First-principles data

ordered Ge0.25Si0.75(100) surface (Pmmn, #59), 11.7 Å slab, dangling bonds saturated with H
functional: LDA
electron affinity: 3.8 eV